Simulation summary

According to r2SCAN+rVV10, Sr₄BiPI₂ [P2/m, monoclinic] has an average Bader volume of Sr of 21.5 Å^3, an average Bader volume of Bi of 56.8 Å^3, an average Bader volume of P of 46.0 Å^3 and an average Bader volume of I of 54.5 Å^3. At the DFT (r2SCAN) level, Ba₂Sr [Cm, monoclinic] shows an average Bader volume of Ba of 59.7 Å^3 and an average Bader volume of Sr of 68.3 Å^3. At the DFT (r2SCAN) level, full-Heusler Co₂ZrGa [Fm3̄m, cubic] shows an average Bader volume of Co of 14.3 Å^3, an average Bader volume of Zr of 12.8 Å^3 and an average Bader volume of Ga of 14.4 Å^3. According to DFT (r2SCAN), ScMgPtAg [F4̄3m, cubic] has an average Bader volume of Sc of 10.6 Å^3, an average Bader volume of Mg of 5.8 Å^3, an average Bader volume of Pt of 30.6 Å^3 and an average Bader volume of Ag of 23.4 Å^3. At the DFT (r2SCAN) level, Er₂Co₇B₃ [P6/mmm, hexagonal] shows an average Bader volume of Er of 13.9 Å^3, an average Bader volume of Co of 11.9 Å^3 and an average Bader volume of B of 8.2 Å^3. At the r2SCAN+rVV10 level, CuAuBr₄ [C2/c, monoclinic] shows an average Bader volume of Cu of 13.7 Å^3, an average Bader volume of Au of 21.5 Å^3 and an average Bader volume of Br of 32.2 Å^3. According to DFT (r2SCAN), Hf₂WNi [P4/mmm, tetragonal] has an average Bader volume of Hf of 14.2 Å^3, an average Bader volume of W of 22.1 Å^3 and an average Bader volume of Ni of 17.9 Å^3. According to r2SCAN+U, A-site-ordered perovskite TmCu₃Fe₄O₁₂ [Im3̄, cubic] has an average Bader volume of Tm of 12.0 Å^3, an average Bader volume of Cu of 9.2 Å^3, an average Bader volume of Fe of 7.2 Å^3 and an average Bader volume of O of 10.9 Å^3.